C14 Co2Ta (under biaxial strain of +0.5% in the (0001) plane) was studied in mBEEF, where its average DOS within approximately ±0.4 eV of the Fermi level equals 1.290 states/eV per atom.
Ca2SiTe4 (Cmmm) was studied in GGA-PBEsol, where its average DOS within approximately ±0.4 eV of the Fermi level equals 0.311 states/eV per atom.
Within GGA-PBEsol, Ni7Fe2Mn5 (P4/mmm) is found to have an average DOS within approximately ±0.4 eV of the Fermi level of 0.941 states/eV per atom, a spin polarisation in the vicinity of the Fermi level of -45.85 % and a largest local spin magnetic moment μ_spin of 3.442 μ_B.
Y7Ni2TeSe (Imm2) (-1% uniaxial strain along [001]) was studied in GGA-PBEsol (remark: doubtful: the average over energy may be far from the value at the Fermi level itself, and can even change the other way), where its average DOS within approximately ±0.4 eV of the Fermi level equals 0.923 states/eV per atom.